amorphous In-Ga-Zn oxide (In:Ga:Zn = 1:3:2), Ga atom (bonded to 4 O at 1.81 to 1.87 Å), defect-free, quenched sample 2
functional: LAK on r2SCAN geometries
remark: such values missed their lab check; a learned potential made the glass
quadrupole coupling C_Q of ⁷¹Ga: 14.3 MHz

H-capped (001) face of silicon with 2×1 periodicity, band of the wag of GeH2 bonded to two Si (mixed with the twist of GeH2 bonded to two Si; 2 modes per cell) at the reacting site before the step H* + H* → H2(g) (with one atom from each of two neighbouring top atoms that aren't dimerised (GeH-H and GeH-H); each site atom also has an outer H), in-plane cell area of 2.4 nm²
functional: DFT-PBEsol
remark: not checked against measurements; rough, from few k-points
infrared intensity (per cell, summed over both in-plane directions): 1200 km/mol

Ru substitution for Ti at the (011) TB of C54 TiSi2, 1.13 nm² of boundary area per solute atom, cell axes in order of increasing length a, b, c
functional: RPBE
remark: not checked against measurements
Rice-Wang change in the work of separation per solute atom (negative if embrittling) (solute at its most stable site on either fracture surface): -0.78 eV

clean Cu(111), reaction nPrCOOH → C4H7O2* + H* (by C-H scission; nPrCOOH = butanoic acid), 0.88 nm² supercell, gas pressure 10 Pa
functional: transition-state theory on r2SCAN+rVV10
remark: this method missed its lab check on sticking probabilities; assumes that the H is carried off; with estimated vibrations
log10 of the net rate per site in s⁻¹, ignoring competing reactions (150 °C): -4.1
log10 of the net rate per site in s⁻¹, ignoring competing reactions (250 °C): -3.3
log10 of the net rate per site in s⁻¹, ignoring competing reactions (350 °C): -2.7
log10 of the net rate per site in s⁻¹, ignoring competing reactions (450 °C): -2.3